Q: What does r2SCAN+rVV10 give for La2CuBi4 (P-4m2)?
A: The EFG V_zz (La) is -1.22 ×10²¹ V/m², the La quadrupolar asymmetry parameter η_Q is 0.34, the La quadrupolar coupling constant C_Q (absolute value) is 6.09 MHz, the highest-frequency La NQR line is 1.29 MHz, the EFG V_zz (Cu) is 0.99 ×10²¹ V/m² and the Cu quadrupolar asymmetry parameter η_Q is 0.00.

Q: What does r2SCAN+rVV10 give for Rb2SiBr6 (Fm-3m)?
A: The electron DOS mass m_de is 0.40 mₑ, the effective conduction band density of states (300 K) is 6.4e+18 cm⁻³, the E_CB2 − E_CB1 is 3.59 eV, the hole mass is 1.5 mₑ, the valence-band density-of-states effective mass is 5.6 mₑ and the valence band effective density of states N_v at 300 K is 3.4e+20 cm⁻³.